Calculated properties

With r²SCAN, we obtain for Fe₉Co₂Pd [P4/mmm] a net moment of 2.43 μB per atom.
Calculations on Ag₂Cr₂SnS₆ [C2/m] (C2/m ordering, 33% unlike pairs) with TASK yield a net moment of 0.55 μB per atom.
With GAM, we obtain for CuMn3Ag2 [Pm] a net moment of 0.66 μB per atom.
Calculations on LiY₂RuO₆ [P2₁/c] (in the LiLa₂RuO₆ lattice) with HSE06 yield a net moment of 0.30 μB per atom.
Calculations on FeTiO₃ [Pnma] (in the CdTiO₃ lattice) with PBEsol yield a net moment of 0.80 μB per atom.
Calculations on MnGaAl3 [Imma] (+1.5% biaxial strain in the (001) plane) with PBEsol yield a net moment of 0.12 μB per atom.
Calculations on Ru₃Rh₂Co₂ [C2/m] with PBEsol yield a net moment of 0.34 μB per atom.
With PBEsol, we obtain for Hf₂CrNi [P4/mmm] a net moment of 0.13 μB per atom.
With BEEF-vdW, we obtain for Rh4Co5Ni [P-6m2] a net moment of 1.06 μB per atom.
Calculations on MoO₂ [C2/m] with r²SCAN yield a net moment of 0.67 μB per atom.
Calculations on IrCoPb2 [P4/mmm] with r²SCAN+SOC yield a net moment of 0.49 μB per atom.
With PBEsol, we obtain for Fe4CoRh [F-43m] a net moment of 1.55 μB per atom.